{"formula": "substrate-free Hf₀.₅Zr₀.₅O₂ film with a thickness of 6 cation layers, cut parallel to the (100) plane of the polar Pca21 crystal", "case": "polar axis c, Hf and Zr in alternate planes, 1×2 cell, bare, doped with 1 Ce for Hf per 51 Å² cell, dopants in the middle layers", "xc": "r2SCAN+rVV10", "remark": "not checked against measurements", "mean change on doping in the bond vectors of cation layer 1 (counted from the face with the higher vacuum level before doping) [Å]": 0.01, "mean change on doping in the bond vectors of cation layer 2 (counted from the face with the higher vacuum level before doping) [Å]": 0.01, "mean change on doping in the bond vectors of cation layer 3 (counted from the face with the higher vacuum level before doping) [Å]": 0.04, "mean change on doping in the bond vectors of cation layer 4 (counted from the face with the higher vacuum level before doping) [Å]": 0.09, "mean change on doping in the bond vectors of cation layer 5 (counted from the face with the higher vacuum level before doping) [Å]": 0.06, "mean change on doping in the bond vectors of cation layer 6 (counted from the face with the higher vacuum level before doping) [Å]": 0.02}
{"formula": "AlSb(110) clean surface", "case": "reaction Sb(CH3)3(g) → Sb(CH3)2* + CH3* (dissociative adsorption; Sb(CH3)2 goes to the Sb atom and CH3 to the Al atom) at two bonded surface atoms (bare Al and bare Sb), 1.61 nm² cell", "xc": "r2SCAN+rVV10", "Sb-Sb distance at the transition state (a bond that the reaction forms) [Å]": 3.42, "C-Al distance at the transition state (a bond that the reaction forms) [Å]": 2.04, "Sb-C distance at the transition state (a bond that the reaction breaks) [Å]": 2.96, "lower bound on the transition state's imaginary frequency [cm-1]": 127}
{"formula": "bare GaAs(110)", "case": "surface Ga atom (bonded to 3 As, and to C of the adsorbate; 0.2 Å below the adsorbate-free surface's top heavy atom) beside intact adsorbed AlEt3, coverage 0.74 per nm²", "xc": "HSE06 ΔSCF on r2SCAN+rVV10 geometries", "remark": "its lab check passed, but had no case like this; partly dissociated, with a bond stretched by over 18%; its calibration, in a metal, may not carry over", "core-level Ga 2p3/2 binding energy (from the vacuum level of the adsorbate-free surface, calibrated to one measured line) [eV]": 1121.40}
{"formula": "zirconium(III) nitride (ZrN)", "sg": "Fm-3m", "case": "substrate-free layer, 3.04 nm thick, parallel to the (111) plane, 23 atomic layers, both faces Zr-terminated", "xc": "RPBE on rescaled r2SCAN geometries", "remark": "not checked against measurements", "excess energy over the bulk crystal (0 K, surplus atoms referred to Zr metal) [eV/atom]": 0.080, "excess energy per nominal surface area (0 K, surplus atoms referred to Zr metal) [J/m²]": 1.59}
{"formula": "wurtzite AlN", "sg": "P63mc", "case": "Sc on Al's site next to interstitial N, charge +2, spin 1/2, about Cs symmetry, nucleus: Sc with 6 N at 2.00 to 2.34 Å, part of the defect, 2.33 Å from the atom with the most spin", "xc": "r2SCAN on HSE06 geometries", "net spin on the atom (in its Voronoi cell) [electrons]": 0.022}
{"formula": "a-InZnO (In:Zn = 5:1)", "case": "In atom (bonded to 6 O; 3.57 Å from the defect) at interstitial H (charge -1; as H on metal; nearest metals Zn at 1.7 Å, In at 1.9 Å, In at 2.3 Å, In at 3.1 Å and In at 3.4 Å)", "xc": "HSE06 on r2SCAN geometries", "remark": "such values missed their lab check, which had only other elements; a learned potential made the glass; usually not the lowest form at this charge", "quadrupole coupling C_Q of ¹¹⁵In [MHz]": 177}
{"formula": "hydroxylated hexagonal La2O3(0001), with 10.0 OH per nm²", "case": "reaction O-H* + O-Ta(NMe2)4* → (O)2Ta(NMe2)3* + HNMe2 (later ligand exchange; following O-H* + Ta(NMe2)5 → O-Ta(NMe2)4* + HNMe2; the grafted Ta is bonded to one O of the surface), 1.20 nm² cell", "xc": "rev-vdW-DF2//r2SCAN+rVV10", "remark": "not checked against measurements", "reaction energy (to the separated products) [eV]": 0.88, "reaction energy (to the separated products, at the best site found) [eV]": -0.46, "reaction energy (to the adsorbed products, before desorption) [eV]": 0.05, "desorption energy of the gaseous product [eV]": 0.83}
{"formula": "diamond-cubic germanium", "sg": "Fd-3m", "case": "H–Sn complex (Hᵢ–Sn(Ge)), at the measured lattice, charge 0, spin 1/2, about C3v symmetry, nucleus: H with 1 Ge at 1.64 Å, part of the defect, 4.48 Å from the atom with the most spin", "xc": "hybrid DFT (HSE06)", "remark": "this charge is never the stable one; sensitive to the k-mesh", "isotropic ¹H hyperfine coupling a [MHz]": 305, "axial ¹H hyperfine coupling b (A∥ = a + 2b) [MHz]": -0.36, "net spin on the atom (in its Voronoi cell) [electrons]": 0.151, "net s spin on the atom (in its PAW sphere) [electrons]": 0.080}
{"formula": "CH2CHCH adsorbed on Al/Ir-terminated IrAl(110) precovered with 3.9 Al per nm²", "case": "1.02 nm² cell", "xc": "r2SCAN+rVV10//rev-vdW-DF2", "remark": "the same calculation in rev-vdW-DF2 missed its lab check on clean surfaces", "formation energy (against CH4(g) and H2(g)) [eV]": 2.06, "change in adsorption energy from the clean surface (positive if weaker) [eV]": -1.00}
{"formula": "solid NiCl₂", "sg": "R-3m", "case": "etch reaction NiCl2(s) + Hacnac(g) → NiCl(acnac)(g) + HCl(g) (acnac = 4-iminopent-2-en-2-olate)", "xc": "rev-vdW-DF2//r2SCAN+rVV10", "remark": "only r2SCAN+rVV10 has a lab check's verdict; another spin state is close in energy", "overall reaction energy per atom removed [eV]": 1.75}
{"formula": "a shorted capacitor of wurtzite Al0.67Sc0.33N (0001) between Ti-ended TiN(111) electrodes", "case": "8 cation planes thick, ordered alloy with zigzag chains of the rarer cation, rock-salt TiN strained to fit the film, abrupt single-domain model, polarized from bottom to top, with one added N atom in the layer of cation plane 3 from the bottom, one per 55 Å², neutral cell, planes counted from the interface that the polarization points away from", "xc": "r2SCAN+rVV10", "remark": "not checked against measurements; the electrode is strained by up to 5.6%", "defect-induced band shift relative to the Fermi level in cation plane 7 [eV]": 0.15, "defect-induced band shift relative to the Fermi level in cation plane 8 [eV]": 0.07}
{"formula": "H elimination from Mo((CH₃)₃CN)2Cl₂* to Mo(CH₃C(CH₂)(CH₃)N)((CH₃)₃CN)Cl₂* + H* on the Zn-covered (14.3 per nm²) (110) face of molybdenum", "case": "1.75 nm² cell", "xc": "harmonic transition-state theory on r2SCAN+rVV10//rev-vdW-DF2", "remark": "the same calculation in rev-vdW-DF2 missed its lab check on clean surfaces' barriers; an adsorbed state may be short-lived; may be too fast, as any rise to the separated fragments isn't counted", "log10 of the forward rate constant in s⁻¹ (200 °C)": -4.3, "log10 of the forward rate constant in s⁻¹ (300 °C)": -1.4, "log10 of the forward rate constant in s⁻¹ (400 °C)": 0.7}